Si2GeSn (P-4m2) | PET-OMAD-S (machine-learned potential) (remark: without LO-TO splitting) | maximum zone-center phonon frequency (no LO-TO splitting): 369 cm-1
CaCdSe2 (R-3m) | PBEsol (remark: without LO-TO splitting) | maximum zone-center phonon frequency (no LO-TO splitting): 203 cm-1
Cd2Hg2ZnS5 (R3m) | PET-OMAD-S (machine-learned potential) (remark: without LO-TO splitting) | maximum zone-center phonon frequency (no LO-TO splitting): 320 cm-1
In5AlAs2Sb4 (P3m1), lattice fixed to that of Ga5AlAs2Sb4 | r2SCAN (remark: without LO-TO splitting) | maximum zone-center phonon frequency (no LO-TO splitting): 377 cm-1